Calculated properties

* product complex of the gas-phase abstraction MoH2(EtCp)2 + O → MoH(EtCp)2 + OH, multiplicity = 3: ωB97X-D3(BJ) Mo-H bond length (bond that breaks during the reaction) 2.51 Å, Mayer bond order (MBO) of the Mo–H bond cleaved during the reaction 0.05, O–H separation for the bond created by the reaction 0.96 Å, MBO of the O–H bond that forms in the reaction 0.94